First-principles data

formula  symmetry  case  functional  remark  incompressibility [GPa]
Ir5Rh3  No. 123  -  SevenNet-l3i5 (machine-learned potential)  -  298
HfAuAl  No. 216  -  PET-OMAD-S (machine-learned potential)  -  136
SrCaO2  No. 141  -  DFT-PBEsol  -  103
NaRhTe2  No. 166  -  DFT-PBEsol  -  45
Ba2SiAl  R3m  -  DFT-PBEsol  -  23
HfAlC2  No. 123  -  DFT-PBEsol  -  208
La2PdAgGe2  No. 187  -  DFT-PBEsol  -  83
Y2RuP  No. 38  -  DFT-PBEsol  -  104
Fe4Al3Si  No. 123  -  PET-OMat-S (machine-learned potential)  -  179
Sc3InAlN5  No. 160  -  PET-OMAD-S (machine-learned potential)  -  200
KNa2Bi  No. 225  fixed KNa2Sb cell  DFT-PBEsol  -  23
Na2SnZrSe2S2  No. 10  -  DFT-PBEsol  -  41
Sn6Si5Ge  No. 8  -  hybrid DFT (HSE06)  -  64
Zr5TiZn2In4  No. 139  -  DFT-PBEsol  -  107
GaInS2  R-3m  -  optB88-vdW  -  54
Zr2MgAl  No. 65  -  PET-OMAD-S (machine-learned potential)  -  80
K4Ca2Cd2Bi3Sb  No. 42  -  PET-MAD-S 1.6 (machine-learned potential)  -  20
MgSc3Mn2  P4/mmm  -  hybrid DFT (HSE06)  doubtful: it relaxed to a cell whose proportions differ from the given one's by over 8%  58
Cr6AlGaN2  No. 225  -  PET-OMat-S (machine-learned potential)  -  183
CaMg2Pt2  I4/mmm  -  hybrid DFT (HSE06)  -  77
Ru4ZrGe3  Im-3m  -  hybrid DFT (HSE06)  -  242
LaScAs  No. 129  -  MACE-MPA-0 (machine-learned potential)  -  58
SrMnIrAs2  No. 22  -  DFT (r2SCAN)  -  72
Sc3As2  R-3m  -  DFT-PBEsol  -  66